| Compound | Space group | Case | Method | Surface energy [J/m²] |
|---|---|---|---|---|
| orthorhombic Mo2O3(100) surface | Pbcn, orthorhombic | - | r2SCAN+U | 1.47 |
| TaW2GeSi5 | P4/nmm | (001) surface | r2SCAN | 1.43 |